{"compound": "the gas-phase dissociative ionization e⁻ + ZrH2Cl → ZrH2⁺ + Cl + 2 e⁻", "method": "B2GP-PLYP-D3(BJ)//ωB97X-D3(BJ)", "remark": "not checked against measurements; a structure keeps a stray imaginary mode", "0 K thermochemical limit for the reaction [eV]": 12.35}